Crystal & Symmetry & Case & Functional & Remark & Result \\
\hline
Ni$_{2}$Ge & P6$_{3}$/mmc, no. 194 & - & HSE12+SOC & - & N(E) within ~0.2 eV of E$_{F}$ 0.354 states/eV per atom \\
KAg2PSe4 & I-42m & on the lattice of KAg2PS4 & HSEsol & - & computed bandgap energy 1.67 eV \\
Zr2HfNbSe8 & C2/m & - & r²SCAN+rVV10 & - & N(E) within ~0.4 eV of E$_{F}$ 0.337 states/eV per atom; maximum zone-centre phonon frequency ω$_{max}$ of the modelled cell 263.0 cm⁻¹; E$_{mix}$ (ref. ZrNbSe$_{4}$ and ZrHfSe$_{4}$, both P2/m) 12.96 meV/atom \\
K2NiF4-type SnBa$_{2}$O$_{4}$ & - & +2% [110] uniaxial strain, lateral dimensions fixed & rigid-ion Morse (force field) & - & E$_{strain}$ 3.821 meV/atom; uniaxial normal stress (compression negative) 3.644 GPa \\
Li$_{2}$CsSb & R-3m, no. 166 & - & HSE & - & computed bandgap energy 1.13 eV \\
V$_{2}$NbC$_{2}$ & R-3m, no. 166 & - & OFR2 & - & V/N 11.0 Å^3/atom \\
PbCs$_{2}$ClI$_{5}$ & I4mm, no. 107 & - & PET-OMat-S (machine-learned potential) & - & ΔE$_{f}$ -1.06 eV/atom \\
SrPt2As2 & I4/mmm & - & LDA & - & V/N 19.8 Å^3/atom \\
Ga$_{3}$AsSb$_{2}$ & P3m1, no. 156 & at 2 GPa & GGA-PBEsol & - & computed bandgap energy 0.00 eV \\
As$_{2}$Al$_{2}$N$_{3}$P & Pmm2, no. 25 & - & GGA-PBEsol & - & computed bandgap energy 0.00 eV \\
GaIn$_{4}$N$_{2}$Sb$_{3}$ & R3m, no. 160 & - & r²SCAN & doubtful & N(E) within ~0.2 eV of E$_{F}$ 0.175 states/eV per atom \\
TlPF$_{6}$ & R-3m, no. 166 & +1.6% biaxial (0001) strain at constant perpendicular cell length & GGA-PBEsol & - & E$_{strain}$ 0.783 meV/atom; mean in-plane stress (negative in compression) 0.484 GPa \\
TaRbOBr$_{4}$ & C2, no. 5 & - & rSCAN & doubtful & average electron effective mass 1.43 mₑ \\
clinosafflorite (CoAs$_{2}$) & - & +1% [010] uniaxial strain, lateral dimensions fixed & r²SCAN & - & E$_{strain}$ 1.591 meV/atom; uniaxial normal stress (compression negative) 3.293 GPa \\
La2TaNb3Co4 & C222 & - & PET-OMat-S (machine-learned potential) & - & K$_{0}$ 100 GPa \\
Hg2Zn3S2Se3 & R3m & - & GGA-PBEsol & - & V/N 23.5 Å^3/atom \\
GaAlNAs & P2221 & +2% biaxial strain in the (010) plane & HSE & doubtful: the average over energy may be far from the value at the Fermi level itself, and can even change the other way & N(E) within ~0.2 eV of E$_{F}$ 0.041 states/eV per atom \\
Na2Li2SSe & P4mm & - & PET-OMat-S (machine-learned potential) & - & minimum optical phonon frequency ω$_{min}$ at the Γ point (imaginary modes negative) 108.0 cm⁻¹ \\
Bi$_{2}$CaS$_{3}$O & Cm, no. 8 & - & r²SCAN & - & minimum optical phonon frequency ω$_{min}$ at the Γ point (imaginary modes negative) -51.41 cm⁻¹ \\
AlGa$_{4}$InP$_{6}$ & P3m1, no. 156 & - & r²SCAN & - & average electron effective mass 0.20 mₑ \\
CrAs$_{2}$ & P-6m2, no. 187 & - & BEEF-vdW & - & K$_{0}$ 91 GPa \\
Rh4Ni & I4/m & - & SG4 & - & computed bandgap energy 0.00 eV \\
ZnCd$_{3}$Se$_{4}$ & R3m, no. 160 & - & LDA & - & computed direct band gap 0.351 eV \\
triclinic ordered In₂Al₀.₅Ga₀.₅N₂Sb & #1 & - & MACE-MPA-0 (machine-learned potential) & - & K$_{0}$ 84 GPa \\